Relaxed structures from a DFT study of these cases:
- N on O's site with added H near the interface of amorphous SiO2 on amorphous InGaZnO4
- N on O's site near the interface of amorphous SiO2 on amorphous InGaZnO4

They can include metastable forms and reference structures, such as a clean host or a free molecule. Learned potentials proposed many of the starting structures, and made any amorphous part.

A periodic cell (Ga20HIn20NO149Si35Zn20, charge +1, net moment 1 μB), relaxed in r2SCAN:
246
Lattice="11 0 0 0 11 0 0 0 26.3236" pbc="T T T"
O 6.883 4.557 0.011
Si 9.334 10.096 0.104
O 4.746 10.295 0.099
O 7.639 9.982 0.163
O 6.727 1.905 0.412
O 9.775 0.565 0.46
O 1.558 7.483 0.519
Zn 8.845 2.16 0.621
O 4.643 3.768 0.583
Zn 0.465 5.793 0.587
Ga 6.295 0.167 0.724
O 2.161 2.515 0.73
O 2.085 10.429 0.811
In 5.419 5.816 0.941
O 9.562 6.03 1.009
O 6.659 7.488 1.171
O 10.015 9.047 1.169
In 8.657 7.584 1.915
Ga 0.932 8.744 1.889
Zn 3.016 3.892 1.971
In 1.899 1.018 2.193
O 9.066 3.244 2.196
O 1.087 4.752 2.201
O 6.081 10.81 2.49
O 4.319 5.427 2.689
Zn 4.632 9.401 2.658
O 2.719 8.474 2.821
Ga 10.711 3.633 2.866
O 10.975 7.498 3.088
O 0.741 10.265 3.146
O 6.032 2.873 3.168
O 3.525 10.95 3.303
O 0.483 2.046 3.351
O 3.173 2.557 3.438
Zn 7.884 2.5 3.49
Zn 3.684 7.019 3.735
O 8.191 8.569 3.69
Ga 5.576 4.536 3.787
O 7.037 5.658 3.916
Zn 0.828 5.933 3.896
Zn 7.424 10.31 3.855
In 5.044 1.235 3.986
Ga 2.27 9.858 4.136
O 8.582 0.839 4.245
O 5.154 8.254 4.218
O 10.381 4.557 4.499
In 10.666 0.621 4.659
Zn 6.855 7.438 4.846
In 9.999 8.203 4.8
O 2.441 6.169 4.949
Ga 2.569 2.235 5.159
O 6.179 10.928 5.266
O 1.781 0.579 5.392
In 8.423 4.962 5.368
O 4.792 4.607 5.453
O 7.318 3.167 5.588
O 2.686 9.039 5.695
O 10.598 9.862 5.793
O 4.277 1.924 5.918
O 8.636 6.976 5.869
Zn 5.047 9.366 5.916
O 0.247 7.027 6.115
O 1.873 3.588 6.249
O 10.139 1.866 6.316
Zn 10.882 3.664 6.303
Ga 3.17 4.976 6.271
In 7.943 1.232 6.359
Ga 1.966 7.539 6.495
Ga 5.653 3.496 6.715
O 6.209 7.96 6.864
In 2.002 10.504 7.239
O 9.465 4.776 7.282
O 3.211 6.446 7.41
Ga 10.028 6.631 7.485
O 8.14 10.483 7.494
Ga 4.525 0.975 7.649
O 6.155 1.83 7.609
O 4.268 10.153 7.554
O 6.548 4.915 7.675
Zn 10.018 9.845 7.655
O 4 3.93 7.911
Ga 7.515 8.774 7.882
Zn 5.336 6.595 8.021
O 2.771 1.269 8.222
O 1.64 8.614 8.17
Zn 10.398 1.673 8.336
O 9.232 8.113 8.298
O 8.518 2.22 8.44
Ga 2.437 3.039 8.501
O 0.335 10.986 8.468
Ga 7.965 4.035 8.579
O 0.424 6.136 8.738
O 0.601 3.243 8.782
Ga 6.868 1.438 9.387
In 2.296 6.978 9.398
O 4.397 7.609 9.487
Ga 10.794 4.682 9.64
O 6.847 9.024 9.599
O 5.073 0.696 9.681
In 4.78 9.605 9.685
Zn 4.927 4.168 9.83
O 6.678 3.263 9.922
O 8.962 4.939 9.882
Zn 0.962 9.655 9.968
O 3.206 3.053 10.283
O 3.425 5.601 10.603
O 6.219 5.911 10.574
O 2.878 10.115 10.735
O 7.703 0.651 10.848
O 10.332 10.284 10.848
In 8.383 9.574 10.868
In 3.218 1.124 10.973
O 1.393 8.008 11.1
Ga 7.958 5.876 11.174
O 0.515 4.976 11.332
Ga 4.76 6.747 11.291
O 9.806 2.483 11.39
Zn 2.359 4.269 11.526
O 8.981 7.343 11.601
Ga 10.601 0.858 11.79
In 7.769 2.614 11.785
O 1.303 1.559 11.948
O 4.741 8.472 12.069
O 5.697 2.429 12.303
In 0.14 6.899 12.348
Zn 10.57 3.814 12.592
N 7.604 4.647 12.585
In 2.687 8.934 12.712
O 7.534 9.421 12.809
O 3.61 1.072 13.089
O 4.51 5.735 13.125
O 9.929 0.022 13.382
O 2.13 6.868 13.442
Si 5.118 1.508 13.543
O 2.413 4.166 13.468
Zn 8.493 7.864 13.5
Ga 5.742 9.179 13.527
Zn 7.921 0.17 13.636
O 10.126 5.493 13.633
O 5.944 0.113 13.694
In 5.86 4.209 13.717
O 10.369 8.349 13.711
O 1.353 10.117 13.778
Si 3.052 5.619 13.925
In 1.883 2.007 13.96
O 8.216 2.047 13.987
O 10.843 2.684 14.136
Si 10.812 9.851 14.141
O 6.649 7.667 14.416
O 4.09 9.216 14.53
O 5.125 2.57 14.751
Si 9.449 2.502 14.956
Si 9.743 5.396 15.205
O 9.041 3.978 15.526
O 3.391 5.627 15.52
O 8.639 6.574 15.537
O 6.361 5.243 15.553
Si 7.026 6.754 15.69
O 10.324 9.991 15.696
O 2.151 2.109 15.93
O 0.049 5.596 16.118
Si 4.043 9.741 16.081
O 9.716 1.515 16.202
H 5.972 4.747 16.305
O 5.372 10.632 16.301
O 2.742 10.596 16.481
O 7.887 10.737 16.542
Si 9.495 10.981 16.664
Si 3.535 5.111 17.049
Si 2.462 1.086 17.105
O 4.574 3.857 17.067
O 6.561 7.331 17.097
O 4.181 8.513 17.113
Si 6.505 0.198 17.28
O 6.331 1.809 17.409
O 2.066 4.812 17.647
Si 0.565 5.446 17.637
Si 5.163 7.537 17.926
O 3.768 1.529 17.984
Si 4.997 2.562 17.963
O 4.334 6.158 18.002
O 1.248 1.027 18.163
O 0.621 6.948 18.244
O 9.964 10.745 18.18
O 10.548 4.529 18.499
O 6.404 10.572 18.769
Si 10.938 0.725 19.033
O 10.053 2.054 19.308
O 5.688 8.107 19.347
O 5.37 3.112 19.439
O 2.606 8.091 19.616
Si 1.154 7.369 19.703
Si 10.323 3.563 19.785
Si 5.82 9.633 19.942
O 0.362 0.036 20.418
O 3.123 4.023 20.423
O 0.148 8.401 20.439
O 4.293 9.977 20.374
O 1.317 6.022 20.57
O 0.656 3.508 20.685
Si 4.699 3.861 20.693
O 9.102 4.111 20.716
O 5.269 5.369 20.879
Si 3.308 8.809 20.9
Si 1.772 4.573 21.097
Si 0.591 9.715 21.302
O 6.692 9.779 21.281
O 2.139 9.524 21.748
O 4.048 7.651 21.77
O 4.943 3.011 22.041
Si 5.021 6.404 22.1
Si 8.813 3.959 22.304
O 6.483 6.964 22.446
O 7.524 3.028 22.547
O 1.936 4.713 22.69
O 10.766 9.85 22.657
Si 6.713 10.365 22.814
O 6.037 0.833 22.896
O 8.894 8.041 22.867
Si 6.09 2.432 23.018
O 10.153 3.411 23.018
O 8.537 5.404 23.047
O 8.289 10.604 23.14
O 4.387 5.55 23.35
Si 7.856 6.879 23.251
Si 9.415 9.488 23.416
Si 2.93 5.05 23.905
O 6.037 9.363 23.862
O 5.764 2.9 24.535
Si 10.571 3.426 24.59
O 2.371 6.339 24.729
O 0.74 2.338 24.825
O 2.972 3.686 24.791
O 7.584 6.925 24.859
O 9.733 9.454 24.991
O 2.999 0.916 25.14
O 2.843 9.08 25.082
O 10.912 4.918 25.183
O 9.134 3.163 25.341
Si 2.249 2.361 25.436
In 8.715 5.262 25.655
Si 2.761 7.569 25.713
In 6.19 8.455 25.659
Si 3.151 10.467 25.908
Si 5.947 3.223 26.108
O 4.315 7.279 26.197

A periodic cell (Ga20HIn20NO149Si35Zn20, charge +1, net moment 1 μB), relaxed in r2SCAN:
246
Lattice="11 0 0 0 11 0 0 0 26.3236" pbc="T T T"
Si 9.325 10.101 0.112
O 4.742 10.296 0.072
O 7.632 9.987 0.185
O 6.725 1.907 0.407
O 9.777 0.566 0.483
O 1.55 7.481 0.508
Zn 8.844 2.164 0.589
O 4.644 3.764 0.564
Zn 0.449 5.791 0.577
Ga 6.278 0.17 0.714
O 2.146 2.52 0.713
O 2.084 10.431 0.798
In 5.404 5.815 0.909
O 9.543 6.03 0.987
O 6.638 7.49 1.151
O 10.007 9.042 1.168
Zn 2.998 3.892 1.946
In 8.63 7.584 1.884
Ga 0.911 8.732 1.88
In 1.861 1.013 2.169
O 9.059 3.242 2.178
O 1.061 4.747 2.203
O 6.039 10.814 2.482
O 4.292 5.432 2.662
Zn 4.592 9.402 2.651
O 2.696 8.47 2.824
Ga 10.694 3.625 2.869
O 10.961 7.483 3.08
O 0.711 10.259 3.129
O 6.011 2.872 3.161
O 3.486 10.95 3.303
O 0.47 2.042 3.37
Zn 7.859 2.487 3.442
O 3.146 2.559 3.417
Zn 3.662 7.015 3.727
O 8.172 8.578 3.661
Ga 5.542 4.538 3.761
Zn 7.395 10.312 3.83
O 6.999 5.66 3.897
Zn 0.798 5.919 3.898
In 5.011 1.236 3.964
Ga 2.231 9.859 4.135
O 8.548 0.843 4.221
O 5.13 8.26 4.221
O 10.355 4.528 4.517
In 10.619 0.615 4.66
Zn 6.84 7.451 4.825
In 9.975 8.197 4.775
O 2.415 6.156 4.948
Ga 2.52 2.21 5.123
In 8.394 4.965 5.333
O 6.165 10.946 5.262
O 1.726 0.562 5.381
O 4.745 4.592 5.426
O 7.278 3.177 5.6
O 2.659 9.032 5.693
O 8.609 6.977 5.829
O 10.594 9.844 5.78
O 4.226 1.892 5.885
Zn 5.036 9.378 5.917
O 0.224 7.02 6.103
O 1.807 3.55 6.245
In 7.861 1.221 6.345
O 10.041 1.823 6.349
Zn 10.794 3.617 6.35
Ga 3.124 4.95 6.253
Ga 1.944 7.527 6.493
Ga 5.63 3.512 6.686
O 6.203 7.988 6.864
In 1.939 10.471 7.228
O 9.386 4.803 7.286
O 3.21 6.432 7.399
Ga 10.016 6.63 7.478
O 8.127 10.483 7.471
Ga 4.47 0.965 7.622
O 6.081 1.868 7.62
Zn 9.988 9.822 7.628
O 4.267 10.135 7.573
O 6.468 4.962 7.663
O 3.885 3.865 7.835
Zn 5.266 6.628 7.943
Ga 7.494 8.789 7.911
O 2.702 1.222 8.157
O 1.631 8.585 8.171
O 9.21 8.098 8.284
Zn 10.247 1.613 8.388
Ga 2.269 2.973 8.358
O 8.408 2.304 8.498
O 0.276 10.961 8.483
Ga 7.922 4.132 8.57
O 0.454 3.218 8.688
O 0.443 6.1 8.704
Ga 6.756 1.586 9.428
In 2.316 6.955 9.403
O 4.429 7.576 9.52
Ga 10.786 4.672 9.636
O 6.85 9.073 9.631
O 4.995 0.752 9.69
Zn 4.641 3.966 9.692
In 4.773 9.61 9.711
O 6.511 3.459 9.934
O 8.96 4.96 9.913
Zn 0.923 9.633 9.989
O 2.976 2.998 10.183
H 6.34 5.088 10.512
O 3.532 5.506 10.558
O 6.432 6.055 10.701
O 2.866 10.096 10.733
O 7.634 0.74 10.808
In 8.349 9.707 10.915
O 10.325 10.321 10.894
In 3.151 1.111 10.975
O 1.426 7.987 11.086
O 0.537 4.973 11.307
O 9.807 2.467 11.44
Ga 8.213 5.866 11.384
Ga 4.766 6.712 11.353
Zn 2.363 4.249 11.528
O 9.112 7.386 11.7
Ga 10.617 0.86 11.889
In 7.788 2.557 11.923
O 1.302 1.584 12.006
O 4.791 8.474 12.048
O 5.724 2.464 12.339
In 0.212 6.911 12.404
Zn 10.656 3.785 12.61
N 7.645 4.595 12.654
In 2.737 8.953 12.734
O 7.614 9.486 12.852
O 3.628 1.06 13.051
O 4.575 5.693 13.083
O 2.216 6.858 13.395
O 9.95 0.019 13.465
Si 5.128 1.504 13.529
O 2.446 4.157 13.453
Ga 5.785 9.178 13.537
O 10.198 5.47 13.618
Zn 8.579 7.95 13.606
O 5.96 0.112 13.684
O 10.483 8.364 13.793
O 1.41 10.174 13.776
Zn 7.933 0.134 13.935
Si 3.126 5.6 13.906
In 1.941 1.991 14.021
In 5.956 4.208 13.993
O 8.249 2.042 14.08
O 10.887 2.672 14.167
Si 10.888 9.878 14.204
O 6.689 7.745 14.4
O 4.103 9.193 14.511
O 5.084 2.504 14.778
Si 9.505 2.534 15.014
Si 9.774 5.441 15.191
O 8.677 6.637 15.426
O 9.096 4.019 15.538
O 3.441 5.612 15.487
O 6.351 5.319 15.61
Si 7.024 6.74 15.649
O 10.43 10.036 15.766
O 2.12 2.018 15.996
O 0.077 5.67 16.101
Si 4.074 9.675 16.082
O 9.775 1.556 16.265
O 5.412 10.564 16.271
O 7.928 10.784 16.418
O 2.766 10.516 16.489
Si 9.537 0.014 16.69
Si 3.617 5.103 17.026
O 4.408 3.717 17.07
O 6.677 7.452 17.052
O 4.225 8.443 17.1
Si 6.535 0.171 17.236
Si 2.481 0.987 17.155
O 6.322 1.767 17.391
O 2.114 4.955 17.634
Si 0.6 5.519 17.619
Si 5.279 7.5 17.884
O 3.8 1.396 18.025
Si 4.975 2.508 17.952
O 4.493 6.098 17.964
O 1.265 0.892 18.215
O 9.898 10.766 18.23
O 0.582 7.013 18.253
O 10.598 4.563 18.468
O 6.514 10.507 18.71
Si 10.921 0.719 19.071
O 10.089 2.091 19.278
O 5.748 8.069 19.334
O 5.374 3.079 19.421
O 2.618 8.119 19.581
Si 10.353 3.603 19.749
Si 1.167 7.404 19.697
Si 5.892 9.6 19.896
O 4.364 9.971 20.31
O 3.14 4.036 20.406
O 0.28 0.065 20.492
O 0.181 8.428 20.469
O 1.349 6.051 20.553
O 0.672 3.537 20.668
Si 4.717 3.856 20.661
O 9.127 4.144 20.686
Si 3.349 8.835 20.847
O 5.293 5.362 20.865
Si 1.794 4.597 21.072
O 6.744 9.775 21.249
Si 0.625 9.737 21.33
O 4.062 7.664 21.731
O 2.2 9.593 21.694
O 4.952 3.016 22.023
Si 5.03 6.413 22.066
Si 8.828 3.983 22.268
O 6.491 6.977 22.425
O 7.537 3.057 22.516
O 1.944 4.724 22.67
O 10.853 9.806 22.727
Si 6.771 10.377 22.772
O 6.089 0.843 22.855
O 8.912 8.05 22.863
Si 6.111 2.441 22.985
O 10.161 3.429 22.994
O 8.549 5.42 23.035
O 8.352 10.62 23.087
Si 7.861 6.895 23.23
O 4.391 5.573 23.329
Si 9.451 9.49 23.413
O 6.102 9.389 23.842
Si 2.937 5.062 23.881
O 5.781 2.89 24.513
Si 10.572 3.433 24.565
O 2.367 6.341 24.716
O 0.74 2.344 24.804
O 2.975 3.697 24.776
O 7.579 6.933 24.84
O 9.71 9.461 25
O 2.995 0.924 25.127
O 2.83 9.086 25.067
O 10.908 4.921 25.172
O 9.134 3.163 25.314
Si 2.247 2.373 25.415
In 8.709 5.266 25.617
In 6.189 8.463 25.632
Si 2.75 7.573 25.696
Si 3.144 10.473 25.889
Si 5.949 3.222 26.084
O 4.306 7.291 26.181
O 6.882 4.558 26.315

A periodic cell (Ga20HIn20NO149Si35Zn20, charge +1, net moment 1 μB), relaxed in r2SCAN:
246
Lattice="11 0 0 0 11 0 0 0 26.3236" pbc="T T T"
O 6.882 4.566 0.015
Si 9.327 10.116 0.098
O 4.732 10.312 0.135
O 7.632 9.992 0.183
O 9.763 0.588 0.447
O 6.718 1.919 0.412
O 1.571 7.499 0.534
Zn 8.847 2.185 0.61
O 4.641 3.784 0.584
Zn 0.472 5.815 0.559
Ga 6.289 0.181 0.741
O 2.169 2.523 0.749
In 5.417 5.824 0.941
O 2.077 10.429 0.853
O 9.571 6.071 0.987
O 6.645 7.505 1.173
O 10.026 9.082 1.171
In 8.65 7.613 1.886
Ga 0.95 8.783 1.886
Zn 3.035 3.903 1.985
In 1.942 1.039 2.226
O 9.091 3.316 2.154
O 1.113 4.783 2.177
O 6.091 10.828 2.516
O 4.337 5.445 2.708
Zn 4.666 9.414 2.7
Ga 10.738 3.667 2.843
O 2.764 8.496 2.841
O 0.002 7.548 3.095
O 6.02 2.888 3.179
O 0.758 10.266 3.209
O 0.482 2.064 3.313
Zn 7.889 2.588 3.432
O 3.553 10.971 3.364
O 3.172 2.57 3.474
O 8.18 8.581 3.656
Ga 5.599 4.559 3.804
Zn 0.867 5.98 3.847
Zn 3.716 7.037 3.762
Zn 7.5 10.352 3.826
O 7.053 5.685 3.925
In 5.094 1.239 4.047
O 8.588 0.935 4.171
Ga 2.305 9.855 4.161
O 5.172 8.28 4.296
O 10.432 4.609 4.476
In 10.67 0.667 4.637
In 9.986 8.263 4.779
Zn 6.886 7.465 4.873
O 2.448 6.187 4.951
Ga 2.596 2.214 5.199
O 6.299 10.936 5.309
In 8.474 5.002 5.367
O 1.74 0.586 5.455
O 4.813 4.598 5.474
O 7.359 3.232 5.563
O 2.675 9.066 5.742
O 10.104 10.02 5.786
O 8.646 7.009 5.863
O 4.271 1.847 5.957
Zn 5.123 9.386 5.983
O 0.225 7.173 6.129
In 7.99 1.273 6.285
O 10.156 1.963 6.253
O 1.936 3.582 6.309
Zn 10.94 3.755 6.276
Ga 3.2 5.014 6.275
Ga 1.953 7.564 6.53
Ga 5.744 3.581 6.753
O 6.292 8.034 6.97
O 9.536 4.842 7.281
In 2.139 10.549 7.307
O 3.051 6.404 7.455
Ga 10.015 6.722 7.493
O 6.256 1.921 7.57
O 4.335 10.205 7.595
Ga 4.659 1.023 7.734
O 6.665 4.977 7.697
Zn 10.027 9.984 7.719
O 4.108 3.942 7.938
O 8.012 10.772 7.871
Ga 7.527 8.943 7.973
Zn 10.531 1.785 8.238
O 1.662 8.675 8.216
O 9.244 8.26 8.27
O 0.41 0.088 8.421
O 2.89 1.3 8.375
O 8.67 2.299 8.433
Zn 5.707 6.658 8.353
Ga 2.515 3.109 8.489
Ga 8.027 4.051 8.616
O 0.688 3.329 8.788
O 0.364 6.26 8.794
Ga 7.224 1.252 9.24
In 2.32 6.976 9.411
O 4.401 7.643 9.491
O 5.347 0.666 9.681
Ga 10.822 4.743 9.653
O 6.87 8.949 9.704
Zn 5 4.11 9.82
In 4.826 9.62 9.776
O 6.758 3.201 9.893
O 8.984 4.996 9.905
Zn 0.965 9.583 9.938
O 3.249 3.056 10.317
O 6.241 5.995 10.453
O 3.478 5.587 10.565
O 2.892 10.104 10.694
O 10.335 10.229 10.732
In 2.916 1.119 10.842
O 7.952 0.655 10.893
In 8.43 9.457 10.96
H 5.575 1.448 11.134
O 1.428 8.009 11.136
Ga 7.944 5.882 11.193
O 0.589 4.998 11.316
Ga 4.76 6.736 11.316
O 9.826 2.61 11.368
Ga 10.387 0.863 11.612
Zn 2.458 4.296 11.574
O 8.966 7.329 11.666
In 7.796 2.684 11.756
O 1.137 1.471 11.888
O 5.664 1.997 11.967
O 4.744 8.483 12.072
In 0.174 6.873 12.369
N 7.416 4.646 12.548
Zn 10.815 3.767 12.636
In 2.684 8.949 12.746
O 7.53 9.4 12.858
O 3.513 0.959 12.951
O 4.489 5.764 13.098
O 9.863 0.014 13.264
Si 5.017 1.382 13.387
O 2.324 4.251 13.469
O 2.123 6.943 13.486
Zn 7.846 0.18 13.598
O 10.156 5.459 13.597
Zn 8.501 7.853 13.611
Ga 5.716 9.117 13.59
O 5.857 0.04 13.723
O 10.408 8.381 13.667
O 1.308 10.241 13.803
O 8.171 2.054 13.916
Si 3.027 5.653 13.927
In 1.687 1.501 13.956
In 5.895 4.406 14.023
Si 10.742 9.898 14.092
O 10.83 2.588 14.158
O 5.126 2.586 14.403
O 6.614 7.709 14.485
O 4.003 9.165 14.545
Si 9.391 2.502 14.917
Si 9.735 5.404 15.163
O 9.004 3.993 15.44
O 8.659 6.63 15.427
O 3.434 5.651 15.498
O 10.234 10.049 15.631
O 6.362 5.305 15.726
Si 7.017 6.741 15.739
O 2.223 1.865 15.834
O 0.021 5.58 16.105
Si 3.983 9.604 16.13
O 9.575 1.532 16.19
O 5.279 10.546 16.315
O 7.799 10.698 16.51
O 2.663 10.397 16.601
Si 9.391 10.991 16.641
O 4.362 3.674 16.979
Si 3.589 5.08 17.012
Si 2.435 0.942 17.116
O 4.198 8.351 17.108
O 6.681 7.432 17.151
Si 6.42 0.137 17.271
O 6.233 1.744 17.368
O 2.088 4.911 17.621
Si 0.562 5.447 17.618
Si 4.898 2.496 17.931
Si 5.249 7.445 17.936
O 3.718 1.39 18.019
O 4.484 6.025 17.993
O 1.164 1.013 18.105
O 9.882 10.741 18.147
O 0.524 6.941 18.252
O 10.582 4.478 18.475
O 6.365 10.518 18.765
Si 10.877 0.702 19.004
O 10.011 2.034 19.313
O 5.289 3.097 19.387
O 5.668 8.048 19.387
O 2.541 8.04 19.61
Si 1.078 7.341 19.707
Si 10.322 3.543 19.772
Si 5.782 9.586 19.943
O 0.326 0 20.374
O 3.1 4.061 20.441
O 4.248 9.928 20.351
O 0.085 8.379 20.452
O 1.226 5.997 20.582
O 0.647 3.466 20.688
Si 4.678 3.858 20.662
O 9.108 4.117 20.704
O 5.284 5.351 20.873
Si 3.259 8.766 20.878
Si 1.731 4.564 21.107
Si 0.55 9.699 21.287
O 6.64 9.775 21.29
O 2.098 9.495 21.73
O 4.001 7.614 21.759
O 4.939 3.004 22.009
Si 4.999 6.386 22.084
Si 8.805 3.965 22.287
O 7.519 3.03 22.535
O 6.448 6.97 22.458
O 10.733 9.868 22.646
O 1.893 4.711 22.704
Si 6.676 10.371 22.814
O 6.015 0.844 22.905
O 8.868 8.047 22.864
Si 6.079 2.443 23.002
O 10.145 3.423 23.012
O 8.517 5.409 23.035
O 8.254 10.605 23.138
Si 7.831 6.881 23.242
O 4.362 5.532 23.335
Si 9.387 9.496 23.408
Si 2.907 5.05 23.903
O 5.999 9.382 23.877
O 5.758 2.922 24.524
Si 10.561 3.44 24.582
O 2.363 6.344 24.737
O 0.724 2.35 24.848
O 2.957 3.69 24.8
O 7.57 6.93 24.855
O 9.709 9.464 24.986
O 2.835 9.094 25.104
O 2.975 0.917 25.168
O 10.903 4.932 25.175
O 9.12 3.183 25.328
Si 2.235 2.371 25.452
In 8.71 5.277 25.647
Si 2.762 7.575 25.716
In 6.183 8.463 25.657
Si 3.141 10.474 25.936
Si 5.941 3.236 26.098
O 4.316 7.283 26.191

A periodic cell (Ga20HIn20NO149Si35Zn20, charge +1, net moment 1 μB), relaxed in r2SCAN:
246
Lattice="11 0 0 0 11 0 0 0 26.3236" pbc="T T T"
O 6.883 4.559 0.023
Si 9.328 10.103 0.101
O 4.742 10.304 0.1
O 7.633 9.986 0.167
O 6.723 1.907 0.419
O 9.77 0.571 0.457
O 1.561 7.484 0.523
Zn 8.844 2.168 0.613
O 4.639 3.769 0.585
Zn 0.459 5.798 0.581
Ga 6.29 0.168 0.733
O 2.155 2.509 0.735
O 2.084 10.423 0.819
In 5.418 5.821 0.94
O 9.557 6.04 1.005
O 6.654 7.497 1.168
O 10.016 9.055 1.164
In 8.652 7.597 1.906
Ga 0.942 8.754 1.887
Zn 3.023 3.89 1.966
In 1.907 1.014 2.203
O 9.081 3.244 2.194
O 1.092 4.75 2.191
O 6.085 10.803 2.502
O 4.332 5.426 2.692
Zn 4.64 9.396 2.683
O 2.735 8.475 2.832
Ga 10.725 3.629 2.869
O 10.986 7.506 3.084
O 6.045 2.864 3.18
O 0.755 10.271 3.152
O 3.531 10.95 3.324
O 0.498 2.048 3.37
O 3.188 2.562 3.443
Zn 7.897 2.49 3.476
Zn 3.698 7.016 3.743
O 8.192 8.564 3.692
Ga 5.588 4.532 3.788
O 7.052 5.651 3.918
Zn 0.842 5.937 3.875
Zn 7.429 10.304 3.873
In 5.061 1.225 3.998
O 8.587 0.838 4.246
O 5.167 8.246 4.248
Ga 2.274 9.852 4.151
O 10.401 4.557 4.502
In 10.672 0.623 4.675
In 9.996 8.192 4.797
O 2.445 6.163 4.936
Zn 6.861 7.424 4.867
Ga 2.591 2.236 5.161
O 6.187 10.918 5.293
O 1.792 0.589 5.412
In 8.441 4.96 5.366
O 4.806 4.61 5.455
O 7.321 3.172 5.607
O 2.706 9.032 5.711
O 10.642 9.845 5.774
O 4.298 1.917 5.927
O 8.63 6.978 5.879
Zn 5.05 9.333 5.956
O 0.229 7.022 6.121
O 10.119 1.888 6.316
O 1.907 3.574 6.289
Zn 10.905 3.674 6.312
Ga 3.193 5.005 6.274
In 7.934 1.244 6.362
Ga 1.937 7.543 6.502
Ga 5.674 3.52 6.731
O 6.239 7.955 6.918
In 2.057 10.51 7.249
O 9.473 4.772 7.279
O 3.081 6.417 7.435
O 8.233 10.5 7.439
Ga 10.033 6.629 7.513
Ga 4.568 0.99 7.648
Zn 10.096 9.83 7.644
O 4.3 10.172 7.585
O 6.183 1.855 7.663
O 6.609 4.917 7.69
Ga 7.556 8.839 7.841
O 4.039 3.92 7.896
O 1.621 8.636 8.181
O 2.823 1.271 8.269
Zn 10.4 1.672 8.314
Zn 5.662 6.624 8.313
O 9.242 8.129 8.317
O 0.381 0.023 8.438
Ga 2.428 3.055 8.425
O 8.527 2.21 8.525
Ga 8.011 4.035 8.581
O 0.597 3.25 8.74
O 0.404 6.153 8.777
In 2.319 6.963 9.386
Ga 6.886 1.479 9.496
O 4.385 7.657 9.475
O 6.876 9.142 9.552
Ga 10.832 4.664 9.672
In 4.8 9.633 9.734
O 5.119 0.72 9.758
Zn 4.878 4.125 9.786
O 8.996 4.95 9.881
Zn 0.978 9.641 9.937
O 6.666 3.327 9.965
O 3.156 3.075 10.24
O 6.337 6.177 10.399
O 3.552 5.578 10.554
O 2.875 10.129 10.744
O 10.316 10.309 10.727
In 8.443 9.476 10.833
In 3.152 1.146 10.877
O 7.758 0.756 11.024
Ga 8.021 5.982 11.11
O 1.43 8.019 11.09
O 0.62 4.996 11.313
Ga 4.813 6.782 11.274
O 9.879 2.607 11.372
Ga 10.529 0.9 11.643
Zn 2.484 4.299 11.565
O 9.071 7.407 11.582
In 7.849 2.829 11.799
O 1.267 1.475 11.893
O 4.769 8.523 12.032
In 0.189 6.9 12.338
O 5.73 2.658 12.442
N 7.603 4.829 12.549
Zn 10.858 3.784 12.651
In 2.699 8.965 12.7
O 7.544 9.399 12.736
O 3.636 1.183 13.002
O 4.531 5.817 13.083
Zn 7.905 0.267 13.237
O 9.926 0.056 13.262
Si 5.142 1.531 13.461
O 2.411 4.265 13.462
O 2.159 6.966 13.456
Ga 5.761 9.19 13.516
O 5.949 0.145 13.59
O 10.216 5.474 13.586
Zn 8.523 7.902 13.555
O 10.433 8.406 13.66
In 5.942 4.391 13.823
O 1.344 10.258 13.819
O 8.217 2.087 13.914
Si 3.072 5.689 13.915
In 1.742 1.519 13.96
Si 10.769 9.921 14.097
O 10.883 2.599 14.166
O 6.631 7.791 14.456
O 4.048 9.271 14.477
O 5.214 2.49 14.814
Si 9.436 2.51 14.917
Si 9.748 5.425 15.139
O 8.641 6.626 15.346
O 9.052 4.003 15.44
O 3.428 5.677 15.5
O 6.324 5.297 15.564
Si 6.997 6.728 15.644
O 10.233 10.06 15.629
H 5.594 2.212 15.67
O 2.288 1.882 15.842
O 0.006 5.642 16.109
Si 4.02 9.657 16.072
O 9.606 1.547 16.197
O 5.298 10.632 16.261
Si 9.404 0.007 16.645
O 2.695 10.412 16.596
O 7.805 10.747 16.572
Si 3.564 5.131 17.023
O 4.274 8.393 17.022
Si 2.447 0.948 17.122
O 4.326 3.714 17.075
O 6.701 7.351 17.101
Si 6.415 0.185 17.271
O 6.168 1.812 17.299
O 2.064 4.963 17.626
Si 0.533 5.486 17.622
Si 5.281 7.471 17.886
Si 4.853 2.525 18.011
O 4.461 6.086 17.989
O 1.163 1.021 18.087
O 3.708 1.392 18.069
O 9.902 10.741 18.149
O 0.485 6.971 18.271
O 10.567 4.494 18.468
O 6.304 10.626 18.776
Si 10.888 0.707 19.003
O 10.021 2.04 19.308
O 5.708 8.11 19.318
O 5.318 3.066 19.454
O 2.528 8.063 19.603
Si 1.067 7.36 19.717
Si 10.321 3.552 19.765
Si 5.773 9.626 19.931
O 0.353 0.011 20.371
O 3.109 4.066 20.429
O 4.239 9.934 20.35
O 0.081 8.392 20.476
O 1.239 6.01 20.58
O 0.652 3.481 20.673
Si 4.679 3.86 20.703
O 9.104 4.113 20.699
O 5.296 5.348 20.883
Si 3.255 8.77 20.878
Si 1.738 4.574 21.099
Si 0.557 9.714 21.299
O 6.642 9.796 21.271
O 4.013 7.614 21.734
O 2.102 9.494 21.744
O 4.913 3.012 22.053
Si 5.01 6.393 22.089
Si 8.799 3.966 22.284
O 7.505 3.037 22.526
O 6.458 6.981 22.45
O 1.908 4.708 22.693
O 10.734 9.897 22.651
Si 6.678 10.371 22.807
O 6.013 0.843 22.9
O 8.878 8.053 22.861
Si 6.076 2.441 23.017
O 10.135 3.419 23.011
O 8.519 5.413 23.023
O 8.254 10.608 23.132
Si 7.841 6.887 23.239
O 4.368 5.542 23.338
Si 9.39 9.504 23.408
Si 2.912 5.047 23.901
O 6.006 9.37 23.859
O 5.769 2.911 24.538
Si 10.557 3.435 24.582
O 2.363 6.339 24.728
O 0.725 2.346 24.828
O 2.96 3.686 24.794
O 7.574 6.927 24.85
O 9.714 9.465 24.983
O 2.981 0.915 25.141
O 2.84 9.081 25.084
O 10.898 4.926 25.175
O 9.121 3.172 25.334
Si 2.235 2.362 25.438
In 8.707 5.272 25.65
Si 2.759 7.569 25.71
In 6.182 8.461 25.653
Si 3.147 10.468 25.91
Si 5.946 3.226 26.113
O 4.313 7.278 26.19
